Computed values

the gas-phase electron-impact dissociative ionization Fe(CO)$_{3}$(NH$_{3}$) + e⁻ → CO⁺ + Fe(CO)$_{2}$(NH$_{3}$) + 2e⁻ was studied in B2GP-PLYP-D3(BJ)//ωB97X-D3(BJ) (remark: not checked against measurements; spin-contaminated), where its reaction threshold energy from thermochemistry at 0 K equals 16.00 eV. the gas-phase EI fragmentation WO(NH$_{2}$) + e⁻ → [W(NH$_{2}$)]⁺ + O + 2e⁻ was studied in ωB97M-V//ωB97X-D3(BJ) (remark: not checked against measurements), where its reaction threshold energy from thermochemistry at 0 K equals 14.16 eV. B–Br bond cleavage on electron attachment to gas-phase BBr giving Br⁻ and neutral B was studied in B2GP-PLYP-D3(BJ)//ωB97X-D3(BJ) (remark: not checked against measurements), where its reaction threshold energy from thermochemistry at 0 K equals 1.03 eV. Within ωB97M-V//ωB97X-D3(BJ), the dissociation of an isolated GeF$_{2}$I$_{2}$ molecule into GeFI$_{2}$ and F⁻ upon capture of a free electron (remark: not checked against measurements) is found to have a reaction threshold energy from thermochemistry at 0 K of 1.58 eV. dissociative electron attachment to gas-phase MnOF$_{2}$ yielding MnF$_{2}$⁻ + O was studied in CCSD(T)//ωB97X-D3(BJ) (remark: not checked against measurements; some of this molecule's thresholds have a large triples correction; spin-contaminated), where its reaction threshold energy from thermochemistry at 0 K equals 1.63 eV. the gas-phase dissociative electron attachment e⁻ + SeHPh → SeH⁻ + Ph was studied in ωB97M-V//ωB97X-D3(BJ) (remark: not checked against measurements), where its reaction threshold energy from thermochemistry at 0 K equals 1.06 eV. the gas-phase ion-pair formation e⁻ + SiF4(NMe3) → SiF4⁻ + NMe3⁺ + e⁻ was studied in B2GP-PLYP-D3(BJ)//ωB97X-D3(BJ) (remark: not checked against measurements), where its reaction threshold energy from thermochemistry at 0 K equals 8.61 eV. Within B2GP-PLYP-D3(BJ)//ωB97X-D3(BJ), the gas-phase dissociative ionization e⁻ + SiH2(OEt) → SiH(OEt)⁺ + H + 2 e⁻ (remark: not checked against measurements) is found to have a reaction threshold energy from thermochemistry at 0 K of 10.47 eV. the gas-phase dissociative electron attachment e⁻ + Hdmae → dmae + H⁻ (parent molecule: 2-dimethylaminoethanol, dmae: 2-dimethylaminoethoxyl radical) was studied in ωB97M-V//ωB97X-D3(BJ) (remark: not checked against measurements), where its reaction threshold energy from thermochemistry at 0 K equals 3.64 eV. the gas-phase dissociative ionization e⁻ + AlMe2F → AlMe2 + F⁺ + 2 e⁻ was studied in r²SCAN-D4//ωB97X-D3(BJ) (remark: not checked against measurements), where its reaction threshold energy from thermochemistry at 0 K equals 24.31 eV. the gas-phase dissociative electron attachment e⁻ + HfCl2(OiPr) → HfCl(OiPr)⁻ + Cl was studied in PBE0-D3(BJ)//ωB97X-D3(BJ) (remark: not checked against measurements), where its reaction threshold energy from thermochemistry at 0 K equals 4.48 eV. the gas-phase EI fragmentation ZrCl$_{3}$(O$_{2}$CH) + e⁻ → [ZrCl$_{2}$(O$_{2}$CH)]⁺ + Cl + 2e⁻ was studied in ωB97M-V//ωB97X-D3(BJ) (remark: not checked against measurements), where its reaction threshold energy from thermochemistry at 0 K equals 11.73 eV.